DFT results

WNi6In [P4/mmm] by GGA-PBEsol → bulk modulus 214 GPa
Cs2AgSb [Cmcm, orthorhombic] by GAM → bulk modulus 11 GPa
B3P2N [P3m1] by HISS → bulk modulus 217 GPa
Pd6InSn [Fm-3m, cubic] by PET-OMat-S (machine-learned potential) → bulk modulus 142 GPa